First-principles data

With r2SCAN molecular dynamics, we obtain for the recoil ejection of TiO from the surface of initially bare TiN(100), then modified (N replaced by O: 8.4 per nm²) (kick along the outward normal to the group TiO as a whole with ligands that it shared with its neighbours, which has 2 Ti-N, 2 Ti-O and 4 O-Ti bonds to the surface and whose Ti lies 0.36 Å below the highest atom, 0.71 nm² cell at 0 K, one trajectory after a recoil of 10.32 eV) a magnetic moment summed over the atomic spheres of the TiO at 9.54 fs of 0.83 Bohr magnetons, a magnetic moment summed over the atomic spheres of the TiO at 20.12 fs of 1.20 Bohr magnetons, a magnetic moment summed over the atomic spheres of the TiO at 31.69 fs of 1.34 Bohr magnetons, a magnetic moment summed over the atomic spheres of the TiO at 44.69 fs of 1.19 Bohr magnetons, a magnetic moment summed over the atomic spheres of the TiO at 62.43 fs of 1.34 Bohr magnetons and a magnetic moment summed over the atomic spheres of the TiO at 82.05 fs of 1.60 Bohr magnetons.